Calculated properties

formula & symmetry & theory & heat of formation [eV per atom] & experimental value \\
\hline
Na$_2$Pb$_2$Fe$_5$O$_{11}$ & P1 & r2SCAN+rVV10 & -1.49 & - \\
Gd6CoCuIn & Immm & DFT (r2SCAN) & -0.22 & - \\
Mg$_2$RuCd & Fm-3m & r2SCAN+rVV10 & 0.03 & - \\
NaIn$_2$CrF$_6$ & Fm-3m & DFT (PBE) & -2.31 & - \\
NiReF$_6$ & I4/m & r2SCAN+U & -2.30 & - \\
KNi$_2$TeS & I4mm & DFT (r2SCAN) & -0.61 & - \\
SnBr$_2$ & C2/m & r2SCAN+rVV10 & -0.82 & SnBr2 (Pnma): formation enthalpy = -61.4 kcal/mol, or -0.888 eV/atom (298 K) \\
BaCdAu2(CN)6 & Imm2 & DFT (r2SCAN) & 0.05 & - \\
CaMgZnN$_2$ & P3m1 & BEEF-vdW & -0.59 & - \\
NaTl$_2$VO$_4$ & P2$_1$/m & r2SCAN+rVV10 & -1.92 & - \\
half-Heusler HfPtPb & F-43m & DFT (r2SCAN) & -0.79 & - \\
Ir$_2$B & P6$_3$/mmc & DFT (r2SCAN) & -0.15 & - \\
Hf$_2$NbN$_2$ & I4/mmm & DFT (r2SCAN) & -1.47 & - \\
PtIn & C2/m & DFT (r2SCAN) & -0.57 & - \\
Ba$_5$SrO$_2$(CO$_4$)$_2$ & P2$_1$ & DFT (r2SCAN) & -2.56 & - \\
Fe$_2$Ga$_5$ & I4/mmm & DFT (r2SCAN) & 0.10 & - \\
MgZnTe$_2$ & Pna2$_1$ & r2SCAN+rVV10 & -0.76 & - \\
Li$_2$SrGeTe$_4$ & I-42m & r2SCAN+rVV10 & -0.97 & - \\
IrSiP3H4 & Cm & DFT (r2SCAN) & -0.29 & - \\
La$_3$MnO & Pm-3m & DFT (r2SCAN) & -1.19 & - \\
ThZnBiN & P4/nmm & DFT (r2SCAN) & -1.06 & - \\
PdICl & P2$_1$/c & r2SCAN+rVV10 & -0.47 & - \\
ThGeO$_4$ & I4$_1$/a & DFT (PBE) & -2.74 & - \\
NaSbTe$_2$ & P6$_3$mc & DFT (r2SCAN) & -0.54 & - \\